First-principles data

At the r2SCAN+rVV10 level, HNEtMe adsorbed on Ru(0001), with a full layer of H in fcc hollows (coverage 0.99 per nm², intact) shows a net charge of the adsorbed species by Bader partitioning of 0.14 e and a ΔΦ<sub>ads</sub> of -1.04 eV.
At the CCSD(T)//ωB97X-D3(BJ) level, the electron-induced dipolar dissociation of gaseous SiHClBr into Cl⁻ and SiHBr⁺ (remark: not checked against measurements) shows a thermochemical onset at 0 K of 8.77 eV.
According to r2SCAN+rVV10, Ta_Al substitutional defect at the 180° DW on (21-30) in wz-AlN (an IDB* with a kink every 2½ cells, whose step moves those kinks, charge +2, one defect per 82 Å² of wall) (remark: not checked against measurements) has an energy barrier for moving the defect-free domain wall over the same wall area of 1.025 eV.
According to rev-vdW-DF2, the rearrangement of adsorbed Ta(NH<sub>3</sub>)Cl<sub>5</sub> to adsorbed Ta(HCl)(NH<sub>2</sub>)Cl<sub>4</sub> on the N-terminated (10-11) surface of ε-TaN (remark: this method missed its lab check; only an estimate, as no saddle converged; the top lies below the separated reactants or products) has an activation barrier relative to the adsorbed reactant of 2.03 eV.
At the DFT (r2SCAN) level, Zn at the Ti position in rutile titania (P4<sub>2</sub>/mnm, #136) (remark: this charge state isn't settled) shows a Bader charge of the Zn atom in charge state +1 of 1.45 e and a Bader charge of the Zn atom in charge state -2 of 1.44 e.
At the r2SCAN with semicore states level, an In atom (bonded to 6 O at 2.04 to 2.49 Å) in a-InGaZnO (In:Ga:Zn = 4:2:3) (defect-free, quenched sample 1) (remark: such values missed their lab check, which had only other elements; a learned potential made the glass) shows an indium-115 quadrupolar coupling C_Q of -217 MHz.
At the r2SCAN-D4//ωB97X-D3(BJ) level, the gas-phase dissociative ionization e⁻ + GaCl3(NMe3) → GaCl3 + NMe3⁺ + 2 e⁻ (remark: not checked against measurements) shows a thermochemical onset at 0 K of 9.11 eV.
According to DD-r2SCAN, the Ru interstitial in α-aluminium oxide (R-3c, #167) (net spin 1 μB at charge +3 and 0 μB at charge +2, in a metastable form at charge +2) has a ΔQ (+3/+2) of 1.00 amu^½ Å and a peak atomic displacement for the +3/+2 charge-state pair of 0.07 Å.
At the r2SCAN+rVV10 level, tetragonal (P4mm) PbZr<sub>0.5</sub>Ti<sub>0.5</sub>O<sub>3</sub>(001) sandwiched between SrO-terminated SrMoO<sub>3</sub>(001) electrodes under short-circuit conditions (17 cation planes thick, ending in (Zr,Ti)O2, ordered alloy, cubic perovskite SrMoO3 strained to fit the film, abrupt single-domain model, planes counted from the interface that the polarization points away from) (remark: not checked against measurements) shows a mean cation Bader charge q<sub>Bader</sub> in cation plane 13 of 2.47 e, a mean cation Bader charge q<sub>Bader</sub> in cation plane 14 of 1.40 e, a mean cation Bader charge q<sub>Bader</sub> in cation plane 15 of 2.45 e, a mean cation Bader charge q<sub>Bader</sub> in cation plane 16 of 1.39 e and a mean cation Bader charge q<sub>Bader</sub> in cation plane 17 of 2.40 e.
According to RPBE//rev-vdW-DF2, the surface step SiClOC(CH<sub>3</sub>)(CHC(CH<sub>3</sub>)(O))* → acac* + SiCl* on the Co/Si-terminated CoSi(100) surface (acac: acetylacetonate) (remark: not checked against measurements) has a reaction energy with each species adsorbed separately of 0.18 eV.
According to r2SCAN-D4//ωB97X-D3(BJ), the electron-induced dipolar dissociation of gaseous SbCl<sub>2</sub>I into Cl⁻ and SbClI⁺ (remark: not checked against measurements) has a thermochemical onset at 0 K of 7.75 eV.
According to RPBE, complex of one Al atom on an Pt site and one Pt vacancy in platinum dialuminide (PtAl<sub>2</sub>) (Fm-3m, #225) (remark: not checked against measurements) has a binding energy of the complex (positive means attraction) for Pt vacancy and Al on Pt's site of -0.03 eV.
At the DFT (PBEsol) level, interstitial C at the asymmetric 35.4° grain boundary (1 -4 1)/(-11 -4 5) (Σ27) in bcc Mo (site ranked 2 of 67 from the most stable by a learned potential, 0.79 solute atoms per nm²) (remark: not checked against measurements; the solute changed the boundary's structure) shows a segregation energy E<sub>seg</sub>, referenced to the lowest-energy site in bulk Mo (negative means segregation is favorable) of -2.63 eV.
At the r2SCAN+rVV10 level, the reaction Si-O + H2 → Si-H + H-O of one molecule with one Si-O bond in organosilicate glass (SiCOH) with one methyl group to each Si (modelled as Si22C22O33H66) (at one 1.64 Å bond picked for a low transition state, with the attacked Si bonded to 2 O and 2 C, and the leaving O to 2 Si at an angle of 137° to the bond, at the transition state) (remark: the glass is a bond-switching model) shows a net Bader charge of the silicon atom under attack of 2.95 e, a Bader effective charge of the departing O atom of -1.56 e, a net atomic charge of the molecule's attacking H from Bader analysis of -0.62 e and a Bader charge of the transferred hydrogen of 0.60 e.
At the optB88-vdW//PBE0-D3(BJ) level, the gas-phase reaction WOCl → WCl + O (remark: not checked against measurements) shows an enthalpy of reaction at 298 K of 772.7 kJ mol⁻¹.
According to DFT (PBEsol), charge-compensated Y/Ce co-doped polar orthorhombic ZrO<sub>2</sub> (Pca2_1) with Y on 6.25% and Ce on 3.12% of cation sites and vacancies on 1.56% of O sites (stress-free, one quasi-random Zr29Y2CeO63 cell) has a unit-cell edge length a of 5.269 Å, a lattice parameter b of 5.079 Å and a c-axis lattice constant of 5.110 Å.
At the r2SCAN on r2SCAN+rVV10 geometries level, a C atom (in C7H12HfNO2; bonded to H, 2 C and Hf; one of 5 alike) of the adsorbed product of the step O-Hf(C5H5)(NMe2)2* + H2O2 → O-Hf(C5H5)(NMe2)(OOH)* + HNMe2 (earlier: HfCp(NMe2)3 binds at O-H and loses NMe2 as HNMe2) on α-cristobalite SiO<sub>2</sub>(101) surface with 4.9 single silanol groups per nm² (coverage 0.61 per nm²) (remark: the product may have lower forms) shows a Q<sub>Bader</sub> of C (ground state) of -0.12 e, a Bader atomic charge q(C) in the core-hole final state, hole charge counted of -1.26 e, an increase in the adsorbate's Bader electron population with the core hole (an overestimate of the charge transfer) of 0.09 and a peak-to-peak variation of the initial-state carbon 1s shift among like atoms of 0.08 eV.
At the r2SCAN+rVV10 level, AlCl3 adsorbed on W(110) (clean surface) (1.13 nm² cell) shows a d(Al_ads–W_surf), shortest of 2.70 Å, a d(Cl_ads–W_surf), shortest of 2.57 Å, an adsorption-induced elongation of the molecule's longest-stretched Al-Cl bond of 10 % and a Bader charge of the adsorbate of -0.32 e.
At the LAK level, YPdAl (Pnma) (r2SCAN structure, axes b < a < c) shows an average carrier speed at the Fermi level of 5.04 ×10⁵ m/s.
According to DD-PBE0 on HSE06 geometries, the N interstitial adjacent to the N interstitial in m-hafnium dioxide (charge +1, spin 1/2, about C1 symmetry, nucleus: Hf with 7 O at 2.05 to 2.36 Å and 1 N at 2.31 Å, 3.35 Å from the atom with the most spin) (remark: this charge is never the stable one) has a Voronoi atomic spin population ρ of 0.012 electrons.
According to PBEsol ΔSCF on r2SCAN+rVV10 geometries, a surface Si atom (bonded to 3 Si, and to B of the adsorbate; 0.2 Å below the adsorbate-free surface's top heavy atom) beside intact adsorbed BCl3 on bare Si(100) slab with p(2×2) dimer buckling (coverage 0.85 per nm²) (remark: its lab check passed, but had no case like this; at best metastable, as a reacted form is lower) has an E<sub>B</sub>(Si 2p3/2) (adsorbate-free surface E<sub>vac</sub> = 0, calibrated to one experimental line) of 104.11 eV and a Si 2p3/2 binding energy shift relative to the substrate peak of -0.23 eV.
According to ωB97X-D3(BJ), gaseous FeF(CO)2⁺ (quintet, cation of: dicarbonylfluoroiron) has a zero-point vibrational energy (ZPVE) of 0.453 eV, a lowest normal-mode frequency (harmonic) of 39 cm^-1 and a highest normal-mode frequency (harmonic) of 2359 cm^-1.
According to DFT (PBEsol), Ir_4/TaC(100) (clean surface) (lowest form found, unreacted with the surface) (remark: the same calculation in r2SCAN+rVV10 missed its lab check) has a −E<sub>form</sub> per atom of the adsorbed cluster, relative to isolated adatoms (positive = stable) of 0.78 eV, an E<sub>detach</sub> (one atom to an isolated adatom) of 0.90 eV, a formation energy per atom with respect to bulk metal of 1.13 eV, an energy released per atom on forming the adsorbed cluster from free gas-phase atoms (positive if exothermic) of 7.24 eV and an energy cost of dividing into two surface-bound clusters with 2 and 2 atoms of 0.90 eV.
At the detailed balance with unit sticking on RPBE//rev-vdW-DF2 level, Al(CH<sub>3</sub>)<sub>2</sub>Br on the mixed aluminum/scandium-terminated Al<sub>3</sub>Sc (111) surface (remark: the same calculation in rev-vdW-DF2 missed its lab check on binding energies; some starts fell apart, so it may be short-lived) shows a log10(k<sub>d</sub>/s⁻¹) for desorption at 200 °C of 11.8, a log10(k<sub>d</sub>/s⁻¹) for desorption at 300 °C of 12.7 and a log10(k<sub>d</sub>/s⁻¹) for desorption at 400 °C of 13.3.